short-circuited IrO2(100)/Hf0.5Zr0.5O2(001)/IrO2(100) capacitor with a polar Pca2_1 film and O-terminated electrodes, 8 cation planes thick, ordered alloy, rutile IrO2 strained to fit the film, abrupt single-domain model, polarization counted from cubic fluorite
functional: RPBE on r2SCAN+rVV10 geometries
remark: not checked against measurements; the film became distorted at an interface
out-of-plane electric field in the film (negative if it opposes the polarization): -9.2 MV/cm

FE BaTiO3 (tetragonal, P4mm, (001) orientation) between the Ni-terminated faces of two NiAl(001) electrodes shorted together, 16 cation planes thick, ending in TiO2 below and BaO above, CsCl-type NiAl strained to fit the film, abrupt single-domain model, polarized toward the top interface, reached by spontaneous reversal from the opposite polarity
functional: LDA on r2SCAN+rVV10 geometries
remark: not checked against measurements; a band edge is near the Fermi level in r2SCAN+rVV10, so carriers may spill into the film
out-of-plane electric field in the film (negative if it opposes the polarization): -0.4 MV/cm

short-circuited Pt(111)/ZrO2(111)/Pt(111) capacitor with the film in the ferroelectric Pca2_1 phase, single-domain film of 6 cation layers, sharp interfaces, fcc Pt electrodes strained to the film lattice, P relative to cubic fluorite
functional: r2SCAN+rVV10
remark: not checked against measurements
out-of-plane electric field in the film (negative if it opposes the polarization): -0.6 MV/cm

a shorted capacitor of wurtzite Al0.67Sc0.33N (0001) between Au(111) electrodes, 8 cation planes thick, ordered alloy with zigzag chains of the rarer cation, fcc Au strained to fit the film, abrupt single-domain model
functional: PBEsol in Quantum ESPRESSO on r2SCAN+rVV10 geometries
remark: not checked against measurements; an electrode reconstructed
out-of-plane electric field in the film (negative if it opposes the polarization): -3.6 MV/cm

(0001)-oriented wurtzite-type Al0.67Sc0.33N between Ru(0001) electrodes at zero bias, abrupt-interface single-domain model, film of 6 cation layers, zigzag-chain ordering of the minority cation, hcp Ru coherently strained to the film
functional: r2SCAN+rVV10
remark: not checked against measurements; the film is so thin that its interfaces distort its middle
out-of-plane electric field in the film (negative if it opposes the polarization): 4.0 MV/cm

ferroelectric t-PbTiO3(001) (P4mm) between (001)-oriented palladium plates with no voltage across them, 16 cation planes thick, ending in TiO2 below and PbO above, fcc Pd strained to fit the film, abrupt single-domain model, polarized toward the top interface
functional: RPBE on r2SCAN+rVV10 geometries
remark: not checked against measurements
out-of-plane electric field in the film (negative if it opposes the polarization): -1.5 MV/cm

a shorted capacitor of wurtzite Al0.67Sc0.33N (0001) between Al-ended RuAl(001) electrodes, 8 cation planes thick, ordered alloy with zigzag chains of the rarer cation, CsCl-type RuAl strained to fit the film, abrupt single-domain model
functional: PBEsol on r2SCAN+rVV10 geometries
remark: not checked against measurements; the electrode is strained by up to 5.5%
out-of-plane electric field in the film (negative if it opposes the polarization): 0.4 MV/cm

a shorted capacitor of wurtzite AlN (0001) between WSi2(110) electrodes, 8 cation planes thick, tetragonal WSi2 strained to fit the film, abrupt single-domain model
functional: PBEsol on r2SCAN+rVV10 geometries
remark: not checked against measurements; an electrode reconstructed
out-of-plane electric field in the film (negative if it opposes the polarization): 1.8 MV/cm

shorted metal-ferroelectric-metal structure of Pca2_1 Hf0.5Zr0.5O2(001) with Mo(110) as top and bottom electrodes, 8 cation planes thick, ordered alloy, bcc Mo strained to fit the film, abrupt single-domain model, polarization counted from cubic fluorite, with 1/2 O removed and 1/2 N added for each outermost cation at its top interface, polarized away from the top interface
functional: TASK on r2SCAN+rVV10 geometries
remark: not checked against measurements
out-of-plane electric field in the film (negative if it opposes the polarization): -0.4 MV/cm

a shorted capacitor of wurtzite Al0.67Sc0.33N (0001) between Ta-ended TaC(111) electrodes, 8 cation planes thick, ordered alloy with zigzag chains of the rarer cation, rock-salt TaC strained to fit the film, abrupt single-domain model
functional: r2SCAN+rVV10
remark: not checked against measurements; carriers spilled into the film in r2SCAN+rVV10, so barriers and fields reflect a pinned band edge, not the interface
out-of-plane electric field in the film (negative if it opposes the polarization): -7.2 MV/cm

short-circuited SrRuO3/BaTiO3/SrRuO3 (001) capacitor with a tetragonal P4mm film and RuO2-terminated electrodes, 17-cation-layer film, BaO termination, biaxial epitaxial strain of -1%, SrRuO3 (cubic perovskite) strained to the film lattice, abrupt monodomain model
functional: PBEsol on r2SCAN+rVV10 geometries
remark: not checked against measurements; sensitive to spin; a band edge is near the Fermi level in r2SCAN+rVV10, so carriers may spill into the film
out-of-plane electric field in the film (negative if it opposes the polarization): -2.7 MV/cm

tetragonal P4mm KNbO3(001) slab between two VN(001) contacts held at the same potential, 17 cation planes thick, ending in NbO2, rock-salt VN strained to fit the film, abrupt single-domain model
functional: LDA on r2SCAN+rVV10 geometries
remark: not checked against measurements; sensitive to the k-mesh; carriers spilled into the film in r2SCAN+rVV10, so barriers and fields reflect a pinned band edge, not the interface
out-of-plane electric field in the film (negative if it opposes the polarization): -0.1 MV/cm

shorted metal-ferroelectric-metal structure of Pca2_1 Hf0.5Zr0.5O2(111) with Ru(0001) as top and bottom electrodes, 6 cation planes thick, ordered alloy, hcp Ru strained to fit the film, abrupt single-domain model, polarization counted from cubic fluorite, with 1/2 O removed and 1/2 N added for each outermost cation at its top interface, polarized away from the top interface
functional: LDA on r2SCAN+rVV10 geometries
remark: not checked against measurements
out-of-plane electric field in the film (negative if it opposes the polarization): 2.1 MV/cm

shorted metal-ferroelectric-metal structure of Pca2_1 HfO2(001) with Au(111) as top and bottom electrodes, single-domain film of 8 cation layers, sharp interfaces, fcc Au electrodes strained to the film lattice, P relative to cubic fluorite
functional: TASK on r2SCAN+rVV10 geometries
remark: not checked against measurements; an electrode reconstructed
out-of-plane electric field in the film (negative if it opposes the polarization): 0.1 MV/cm

short-circuited VN/o-ZrO2/VN heterostructure (polar Pca2_1 phase, V-terminated electrodes, all layers (111)-oriented), single-domain slab with 6 cation planes, rock-salt-structured VN strained to match it, abrupt contacts, P = 0 for cubic fluorite
functional: LDA on r2SCAN+rVV10 geometries
remark: not checked against measurements; the electrode is strained by up to 6.5%; an electrode reconstructed; the film became distorted at an interface
out-of-plane electric field in the film (negative if it opposes the polarization): 1.7 MV/cm

shorted metal-ferroelectric-metal structure of Pca2_1 Hf0.5Zr0.5O2(001) with W(110) as top and bottom electrodes, 8 cation planes thick, ordered alloy, bcc W strained to fit the film, abrupt single-domain model, polarization counted from cubic fluorite, with 1/2 O removed and 1/2 F added for each outermost cation at its top interface, polarized toward the top interface
functional: RPBE on r2SCAN+rVV10 geometries
remark: not checked against measurements
out-of-plane electric field in the film (negative if it opposes the polarization): 0.6 MV/cm